Relaxed structures from a DFT study of Ti on B's site at the perfect screw dislocation in BN (F-43m)

They can include metastable forms and reference structures, such as a clean host or a free molecule. Learned potentials proposed many of the starting structures, and made any amorphous part.

The defect in the dipole's cell (B287N288Ti, net moment 1 μB), relaxed in r2SCAN:
576
Lattice="13.5706 -12.5353 1.2763 13.1723 12.5353 -1.2763 0 0 10.2107" pbc="T T T"
B 9.376 6.493 -0.495
N 9.378 8.039 -0.483
N 10.879 3.883 -0.36
N 16.785 6.029 -0.353
B 18.263 6.56 -0.426
B 10.86 8.562 -0.355
N 15.318 3.928 -0.273
B 12.355 4.415 -0.316
B 16.786 4.469 -0.324
N 12.35 5.977 -0.342
B 13.823 6.515 -0.314
N 13.818 8.079 -0.289
B 15.287 8.619 -0.279
N 10.864 10.114 -0.271
N 13.874 1.821 -0.158
B 15.329 2.364 -0.192
N 15.27 10.186 -0.2
B 12.317 10.666 -0.179
B 9.506 0.196 0.009
B 25.081 0.191 0.007
B 2.745 0.283 0.025
B 13.912 0.252 -0.022
N 8.153 -0.383 0.248
B 7.049 0.389 0.244
N 2.707 1.85 0.172
N 11.046 -2.398 0.254
B 4.159 2.397 0.252
N 4.159 3.95 0.339
N 19.873 -2.418 0.42
N 9.573 -4.477 0.463
B 19.911 -3.947 0.483
B 8.084 -1.854 0.486
N 7.13 1.865 0.503
N 21.99 3.953 0.54
B 5.637 4.473 0.453
B 21.347 -1.955 0.648
B 21.959 2.44 0.601
B 7.131 6.529 0.59
N 21.204 -0.533 0.683
B 6.574 -3.892 0.772
N 6.572 -2.33 0.82
N 20.474 1.889 0.821
B 8.65 2.331 0.788
N 8.641 3.892 0.757
B 19.004 4.489 0.831
N 10.124 5.967 0.831
N 19.009 6.039 0.806
N 5.088 -4.415 0.871
N 17.53 3.955 0.942
B 10.13 4.408 0.856
B 11.606 6.492 0.911
B 16.041 6.543 0.944
N 11.605 8.047 0.937
B 17.529 2.396 1.032
N 13.104 3.902 0.994
B 14.573 4.441 0.992
N 14.568 6.005 0.964
N 16.035 8.107 0.967
B 13.074 8.59 0.997
B 3.555 -1.807 1.084
B 20.284 0.377 1.127
N 11.661 1.796 1.076
N 16.076 1.849 1.109
B 13.12 2.336 1.076
N 13.065 10.155 1.079
B 14.519 10.702 1.119
N 25.864 -0.3 1.242
B 16.099 0.28 1.248
N 10.29 -0.318 1.342
N 14.662 -0.265 1.295
N 3.502 -0.235 1.254
N 18.952 -0.229 1.297
B 11.716 0.225 1.263
B 0.556 0.251 1.291
B 4.925 0.324 1.333
B 14.702 -1.832 1.427
Ti 22.625 0.244 1.356
N 11.832 -10.749 1.507
B 13.308 -10.202 1.494
N 13.249 -2.373 1.468
N 17.663 -2.344 1.536
B 10.298 -1.875 1.528
B 19.116 -1.817 1.548
N 4.907 1.879 1.525
N 13.296 -8.631 1.567
B 14.767 -8.094 1.566
N 14.76 -6.53 1.59
B 11.801 -6.024 1.641
B 16.232 -5.997 1.609
N 11.795 -4.469 1.609
N 16.222 -4.436 1.583
B 13.264 -3.935 1.55
B 17.693 -3.911 1.618
B 10.329 -8.098 1.709
N 10.319 -6.547 1.722
N 19.21 -6.514 1.748
N 8.837 -2.413 1.707
B 6.367 2.411 1.705
N 20.7 -4.452 1.849
B 8.828 -3.941 1.781
N 22.752 2.065 1.781
N 6.389 3.945 1.777
B 7.886 4.438 1.944
B 21.238 4.49 1.923
N 7.885 5.992 1.935
B 7.324 -5.982 1.963
N 7.328 -4.432 1.967
B 22.205 -3.953 2.014
N 22.219 -2.407 2.062
B 19.733 2.445 2.148
N 19.75 3.978 2.068
B 9.376 6.499 2.056
B 18.263 6.563 2.13
N 9.379 8.051 2.07
B 4.338 -3.894 2.204
N 9.428 1.778 2.224
N 10.88 3.884 2.193
B 12.356 4.416 2.237
B 16.787 4.471 2.23
N 12.351 5.977 2.211
N 16.785 6.031 2.2
B 13.824 6.515 2.239
B 10.865 8.561 2.203
N 4.32 -2.324 2.283
B 23.718 -1.905 2.296
B 5.789 -1.79 2.252
N 18.272 1.885 2.315
B 10.896 2.315 2.276
N 15.319 3.929 2.28
N 13.82 8.079 2.265
B 15.288 8.62 2.275
N 10.874 10.105 2.296
N 13.874 1.821 2.395
B 15.33 2.365 2.363
N 15.272 10.187 2.354
B 12.328 10.67 2.383
N 1.312 -0.263 2.53
N 5.699 -0.203 2.534
B 13.912 0.254 2.534
B 18.253 0.314 2.504
N 23.826 -0.366 2.627
N 12.473 -0.29 2.582
N 16.839 -0.238 2.581
B 9.507 0.196 2.562
B 25.165 0.226 2.591
B 2.748 0.284 2.577
N 14.074 -10.712 2.718
B 15.529 -10.168 2.749
N 15.456 -2.35 2.748
B 12.501 -1.854 2.722
B 16.91 -1.811 2.739
N 2.711 1.853 2.724
N 15.517 -8.604 2.83
N 14.012 -4.448 2.838
B 15.478 -3.914 2.827
N 11.047 -2.395 2.808
N 8.153 -0.382 2.801
B 7.049 0.39 2.796
B 4.161 2.399 2.804
B 11.094 -10.149 2.895
N 11.094 -8.599 2.932
B 12.561 -8.092 2.878
B 16.986 -8.066 2.88
N 12.551 -6.536 2.896
N 16.983 -6.507 2.906
B 14.021 -6.008 2.867
B 11.051 -3.948 2.897
N 4.161 3.954 2.892
B 9.573 -6.014 3.047
B 18.464 -5.982 2.976
N 9.574 -4.472 3.017
N 18.46 -4.42 2.95
B 19.95 -3.897 3.039
N 19.951 -2.326 2.976
B 8.085 -1.853 3.039
B 5.639 4.476 3.005
N 7.13 1.866 3.056
B 22.011 2.446 3.123
N 21.994 3.979 3.136
B 7.132 6.536 3.14
N 8.076 -6.509 3.18
B 6.574 -3.889 3.327
B 21.479 -1.844 3.259
B 8.65 2.332 3.34
N 8.641 3.893 3.308
N 5.088 -4.413 3.424
N 6.573 -2.329 3.373
N 21.614 -0.337 3.376
B 20.433 0.429 3.402
N 20.505 1.931 3.358
B 10.13 4.409 3.408
B 19.004 4.493 3.391
N 10.124 5.968 3.382
N 19.009 6.043 3.364
N 13.104 3.902 3.547
N 17.53 3.959 3.498
B 14.573 4.441 3.545
N 14.568 6.005 3.517
B 11.607 6.491 3.464
B 16.041 6.544 3.498
N 11.606 8.046 3.491
N 16.036 8.107 3.52
B 3.556 -1.806 3.638
N 11.662 1.797 3.629
B 13.12 2.337 3.63
B 17.531 2.401 3.584
B 13.076 8.589 3.551
N 13.068 10.154 3.635
N 16.077 1.852 3.664
B 14.522 10.702 3.675
N 25.902 -0.288 3.821
N 3.503 -0.234 3.808
N 19.091 -0.197 3.821
B 11.717 0.225 3.817
B 16.102 0.283 3.807
N 10.29 -0.317 3.896
N 14.664 -0.263 3.853
B 22.937 0.213 3.854
B 0.576 0.256 3.86
B 4.925 0.325 3.886
B 13.329 -10.184 4.044
N 13.251 -2.371 4.022
B 14.705 -1.83 3.982
N 11.875 -10.718 4.056
N 13.309 -8.618 4.12
B 14.775 -8.085 4.119
N 14.767 -6.522 4.142
N 16.233 -4.425 4.134
B 13.266 -3.932 4.104
N 17.693 -2.322 4.084
B 10.299 -1.874 4.081
B 19.168 -1.781 4.101
N 4.908 1.88 4.077
B 11.804 -6.018 4.196
B 16.24 -5.988 4.161
N 11.798 -4.465 4.163
B 17.711 -3.894 4.169
N 22.803 1.812 4.205
B 10.327 -8.079 4.277
N 10.323 -6.535 4.28
N 19.213 -6.507 4.3
B 8.828 -3.939 4.337
N 8.837 -2.411 4.261
B 6.367 2.411 4.258
N 6.388 3.946 4.329
N 20.704 -4.441 4.4
B 7.324 -5.976 4.525
N 7.327 -4.428 4.524
B 7.885 4.438 4.495
B 21.249 4.481 4.469
N 7.885 5.993 4.485
B 22.201 -3.944 4.57
N 22.212 -2.402 4.621
N 19.754 3.969 4.624
B 9.376 6.498 4.607
N 9.377 8.049 4.619
B 19.747 2.426 4.687
N 10.879 3.883 4.744
B 18.263 6.563 4.685
B 10.858 8.568 4.747
B 4.338 -3.894 4.758
N 4.321 -2.324 4.837
B 23.685 -1.885 4.837
B 5.789 -1.79 4.806
N 9.428 1.778 4.777
B 10.896 2.315 4.828
N 15.318 3.93 4.834
B 12.356 4.415 4.789
B 16.787 4.471 4.784
N 12.35 5.975 4.763
N 16.785 6.031 4.754
B 13.824 6.515 4.792
N 13.819 8.077 4.817
B 15.288 8.619 4.828
N 10.858 10.124 4.832
N 13.875 1.822 4.949
N 18.284 1.884 4.861
B 15.33 2.366 4.915
N 15.272 10.185 4.908
B 12.315 10.671 4.929
B 18.311 0.328 5.032
N 1.32 -0.263 5.091
N 12.474 -0.289 5.136
N 23.689 -0.314 5.057
N 5.699 -0.203 5.087
N 16.876 -0.233 5.12
B 9.506 0.196 5.115
B 25.117 0.229 5.128
B 2.752 0.285 5.135
B 13.914 0.254 5.088
N 14.086 -10.706 5.273
B 15.535 -10.164 5.303
N 15.466 -2.346 5.297
B 12.502 -1.854 5.275
B 16.927 -1.805 5.286
B 7.049 0.39 5.349
N 2.712 1.852 5.279
B 11.102 -10.199 5.414
N 15.521 -8.601 5.384
B 12.557 -8.103 5.431
B 16.988 -8.064 5.433
N 12.548 -6.542 5.449
B 14.022 -6.009 5.419
N 14.014 -4.447 5.39
B 15.484 -3.911 5.378
N 11.047 -2.395 5.361
N 8.153 -0.381 5.354
B 4.161 2.399 5.358
N 4.161 3.952 5.445
N 11.081 -8.63 5.482
N 16.985 -6.505 5.459
B 18.465 -5.98 5.529
N 18.461 -4.419 5.503
B 11.051 -3.948 5.451
N 19.947 -2.334 5.535
B 9.571 -6.013 5.604
N 9.574 -4.471 5.572
B 19.948 -3.899 5.592
B 8.084 -1.853 5.593
N 7.13 1.866 5.608
B 22.022 2.344 5.627
B 5.638 4.474 5.558
N 8.075 -6.509 5.741
N 22.008 3.911 5.653
B 7.13 6.53 5.692
B 21.455 -1.853 5.835
B 6.574 -3.889 5.883
N 6.572 -2.328 5.928
N 20.503 1.877 5.9
B 8.649 2.331 5.892
N 8.64 3.891 5.86
B 19.008 4.484 5.939
N 10.123 5.965 5.933
N 19.01 6.037 5.917
N 5.088 -4.413 5.979
N 21.53 -0.377 6.029
N 17.532 3.954 6.05
B 10.129 4.408 5.96
B 11.605 6.49 6.013
N 11.603 8.045 6.036
B 20.421 0.394 6.102
B 17.535 2.396 6.134
N 13.103 3.902 6.1
B 14.572 4.441 6.098
N 14.567 6.004 6.07
B 16.04 6.543 6.05
N 16.035 8.107 6.073
B 13.072 8.589 6.101
B 3.556 -1.807 6.192
N 11.661 1.797 6.181
N 16.082 1.85 6.214
B 13.12 2.337 6.182
N 13.06 10.153 6.182
B 14.516 10.701 6.225
N 10.29 -0.317 6.448
N 14.672 -0.263 6.401
N 25.864 -0.294 6.354
N 3.504 -0.235 6.363
N 19.077 -0.207 6.392
B 11.716 0.225 6.369
B 22.886 0.19 6.35
B 0.557 0.253 6.405
B 4.925 0.324 6.44
B 16.117 0.283 6.353
B 14.708 -1.83 6.532
N 11.871 -10.731 6.601
B 13.326 -10.191 6.594
N 13.252 -2.372 6.573
N 17.69 -2.328 6.638
B 10.298 -1.875 6.634
N 4.907 1.878 6.631
N 13.304 -8.625 6.672
B 14.772 -8.088 6.671
N 14.765 -6.526 6.695
B 11.8 -6.028 6.748
B 16.238 -5.991 6.713
N 11.796 -4.47 6.715
N 16.231 -4.428 6.687
B 13.266 -3.934 6.656
B 17.707 -3.898 6.721
B 19.162 -1.797 6.662
N 22.8 1.777 6.737
B 10.325 -8.112 6.819
N 10.319 -6.553 6.83
N 8.836 -2.412 6.814
B 6.366 2.409 6.81
N 19.211 -6.511 6.852
B 8.827 -3.941 6.89
N 6.387 3.942 6.882
N 20.7 -4.451 6.953
B 7.884 4.434 7.047
B 21.254 4.443 7.008
N 7.882 5.984 7.038
B 7.326 -5.985 7.075
N 7.327 -4.431 7.078
B 22.198 -3.958 7.123
N 22.208 -2.427 7.175
B 19.742 2.409 7.244
N 19.758 3.949 7.172
B 9.374 6.489 7.159
B 18.263 6.559 7.234
N 9.374 8.031 7.17
B 4.338 -3.894 7.311
N 9.427 1.778 7.329
N 10.879 3.883 7.297
B 12.355 4.416 7.342
B 16.786 4.468 7.335
N 12.349 5.977 7.315
N 16.784 6.029 7.306
B 13.823 6.515 7.344
B 10.856 8.556 7.293
N 4.32 -2.325 7.391
B 23.675 -1.898 7.376
B 5.788 -1.79 7.359
N 18.281 1.875 7.416
B 10.895 2.315 7.381
N 15.318 3.929 7.385
N 13.817 8.078 7.369
B 15.287 8.619 7.38
N 10.854 10.097 7.371
N 13.875 1.821 7.5
B 15.33 2.364 7.466
N 15.269 10.185 7.459
B 12.308 10.663 7.477
N 1.307 -0.266 7.638
N 23.672 -0.337 7.557
N 5.699 -0.204 7.641
B 13.914 0.253 7.637
B 18.297 0.317 7.598
N 12.474 -0.291 7.686
N 16.868 -0.238 7.674
B 9.506 0.196 7.667
B 25.097 0.216 7.665
B 2.745 0.283 7.685
N 14.078 -10.712 7.825
N 15.46 -2.35 7.849
B 12.501 -1.856 7.826
B 16.919 -1.812 7.838
N 2.706 1.849 7.832
B 15.53 -10.169 7.856
N 15.516 -8.605 7.936
N 14.01 -4.452 7.942
B 15.479 -3.915 7.93
N 11.046 -2.398 7.913
N 8.152 -0.382 7.907
B 7.049 0.39 7.902
B 4.157 2.396 7.911
B 11.093 -10.218 7.957
N 11.075 -8.645 8.033
B 12.551 -8.113 7.982
B 16.984 -8.068 7.986
N 12.544 -6.55 8.002
N 16.981 -6.511 8.011
B 14.017 -6.014 7.971
B 11.05 -3.953 8.003
N 4.157 3.948 7.997
B 18.46 -5.988 8.081
N 9.573 -4.479 8.123
N 18.454 -4.428 8.056
B 19.94 -3.913 8.144
N 19.935 -2.348 8.087
B 8.084 -1.854 8.145
B 5.635 4.469 8.11
B 9.571 -6.028 8.152
N 7.13 1.865 8.161
B 22.009 2.322 8.198
N 22.007 3.893 8.204
B 7.125 6.519 8.244
N 8.08 -6.533 8.283
B 6.574 -3.891 8.432
B 21.445 -1.877 8.376
B 8.649 2.331 8.445
N 8.64 3.89 8.414
N 5.087 -4.415 8.53
N 6.572 -2.329 8.48
N 20.498 1.859 8.465
B 10.129 4.407 8.514
B 19.006 4.48 8.488
N 10.123 5.964 8.488
N 19.01 6.033 8.465
N 21.526 -0.4 8.573
N 17.53 3.952 8.6
B 14.572 4.441 8.65
N 14.567 6.004 8.622
B 11.604 6.491 8.568
B 16.04 6.543 8.602
N 11.602 8.047 8.592
N 16.034 8.107 8.625
B 3.555 -1.807 8.743
B 20.416 0.369 8.692
N 11.661 1.796 8.733
B 13.12 2.336 8.734
B 17.53 2.393 8.688
N 13.103 3.902 8.652
B 13.072 8.589 8.654
N 13.061 10.153 8.733
N 16.077 1.848 8.765
B 14.516 10.7 8.776
N 25.857 -0.302 8.898
N 3.501 -0.235 8.914
B 22.885 0.139 8.863
B 11.716 0.224 8.921
B 16.104 0.279 8.904
N 10.29 -0.318 9
N 14.664 -0.265 8.95
N 19.065 -0.224 8.957
B 0.549 0.249 8.953
B 4.924 0.323 8.992
B 13.315 -10.199 9.146
N 13.249 -2.375 9.125
B 14.702 -1.833 9.083
N 11.858 -10.744 9.151
N 13.297 -8.632 9.225
B 14.767 -8.094 9.224
N 14.76 -6.531 9.247
N 16.224 -4.435 9.239
B 13.263 -3.938 9.208
N 17.674 -2.338 9.188
B 10.298 -1.876 9.186
B 19.139 -1.821 9.214
N 4.906 1.878 9.183
B 11.797 -6.033 9.3
B 16.232 -5.997 9.266
N 11.794 -4.474 9.267
B 17.696 -3.91 9.273
N 22.801 1.749 9.309
B 10.322 -8.123 9.369
N 10.317 -6.561 9.382
N 19.206 -6.52 9.405
B 8.827 -3.944 9.44
N 8.836 -2.414 9.365
B 6.366 2.409 9.364
N 6.387 3.942 9.435
N 20.689 -4.471 9.504
B 7.326 -5.989 9.619
N 7.328 -4.435 9.625
B 7.884 4.435 9.602
B 21.241 4.465 9.552
N 7.883 5.987 9.593
B 22.19 -3.983 9.669
N 22.185 -2.469 9.712
N 19.752 3.954 9.72
B 19.732 2.412 9.797
B 4.338 -3.895 9.862
N 4.32 -2.325 9.942
B 23.674 -1.934 9.911
B 5.788 -1.791 9.91
N 9.428 1.778 9.882
B 10.896 2.315 9.934
N 23.688 -0.432 10.032
N 18.273 1.873 9.968
N 1.307 -0.266 10.187
N 12.473 -0.291 10.239
N 5.698 -0.204 10.192
N 16.843 -0.242 10.219
B 18.27 0.305 10.153
N 14.067 -10.717 10.379
B 15.524 -10.172 10.409
N 15.453 -2.353 10.402
B 12.5 -1.856 10.379
B 16.905 -1.816 10.389
B 11.083 -10.229 10.516
N 15.512 -8.609 10.489
B 12.548 -8.116 10.535
B 16.98 -8.072 10.538
B 14.015 -6.017 10.524
N 14.008 -4.454 10.495
B 15.475 -3.919 10.484
N 11.069 -8.649 10.588
N 12.542 -6.551 10.554
N 16.975 -6.518 10.564
B 18.451 -5.998 10.634
N 18.437 -4.45 10.609
B 11.05 -3.952 10.554
B 9.571 -6.023 10.7
N 8.076 -6.523 10.829
